Computed values

Within r²SCAN, tetragonal NbV2Ru (space group P4/mmm) is found to have a mean Bader atomic volume of niobium of 15.8 Å³, a mean Bader atomic volume of vanadium of 10.9 Å³ and a mean Bader atomic volume of ruthenium of 19.8 Å³.